Simulation summary

Crystal	Symmetry	System	Method	Remark	Result	experiment
antimony(III) telluride	P-3m1, No. 164	+2% [1-100] uniaxial strain	CHGNet 0.3.0+D3(BJ) (machine-learned potential)	-	energy difference ΔE with respect to the unstrained lattice 0.262 meV per atom; uniaxial stress (tension positive) 0.135 GPa	-
O12Pb2W2Y2Zn	R-3, No. 148	-	TASK	-	harmonic average of the effective mass of holes over crystal directions 1.030 m0	-
Ga2In2STe5	Cm, No. 8	under biaxial strain of +4.5% in the (100) plane	HSE06	-	cell volume per atom 36 Å^3/atom	-
Ag3CuMo2Te8	F222, No. 22	+2% (010) biaxial strain, out-of-plane dimension fixed	rev-vdW-DF2	-	energy difference ΔE with respect to the unstrained lattice 4.552 meV per atom; direction-averaged in-plane stress σ_ip (positive for tension) 1.194 GPa	-
Au2F8Mg	I422, No. 97	-	HSE06	-	reflectance at 589 nm 5.655 %; refractive index at a wavelength of 589 nm 1.624; optical constant k at λ = 589 nm 0.000; refractive index at a wavelength of 193 nm 2.225; optical constant k at λ = 193 nm 0.323	-
CdO10V4	C2/m, No. 12	-	r2SCAN	-	maximum site-projected spin moment 0.950 μ_B	-
Co2Fe3Ni6Pd	Pmm2, No. 25	-	EAM (force field)	-	compression modulus 154 GPa	-
C2Ge2TiW3	P3m1, No. 156	-	PBEsol+DMFT	-	highest long-lived on-site d-electron moment in the paramagnetic (PM) phase 0.012 μ_B; maximum short-time (τ = 0) d-shell moment 1.570 μ_B; m*/m_band 1.015	-
C16H6S6	C2/c, No. 15	-	r2SCAN+D3(BJ)	without LO-TO splitting	highest phonon wavenumber at q = 0 (without LO–TO splitting) 3243 cm^-1	-
Cu2Se3	Cmcm, No. 63	under biaxial strain of +2.4% in the (010) plane	LDA	-	DOS within ~0.2 eV of E_F 0.494 states/eV per atom	-
PdZn4	Immm, No. 71	-	r2SCAN	-	compression modulus 115 GPa	-
strontium hexaboride	Pm-3m, No. 221	-	r2SCAN+D3(BJ)	-	longitudinal sound velocity v_l (polycrystalline) 9.574 km s⁻¹; polycrystalline transverse sound velocity 5.928 km s⁻¹; Debye temperature (elastic) 891.6 K	Debye temperature = 889 K